According to RPBE, NTi (remark: without LO-TO splitting) has a top optical phonon of 486 cm-1.

According to HSE06@PBE, Bi3AsO7 in P-1 has a theoretical smallest direct gap of 3.398 eV.

At the LDA level, trigonal ordered Si₀.₅Ge₀.₅ in P3m1 (-0.5% uniaxial strain parallel to [11̄00]) shows an energy relative to the unstrained cell of 0.303 meV/atom and a uniaxial stress, positive in tension of -0.837 GPa.

At the LDA level, Al2AsSb in R3m (+3% shear strain between [1-100] and [0001]) shows an energy relative to the unstrained cell of 2.102 meV/atom and a shear stress of 0.870 GPa.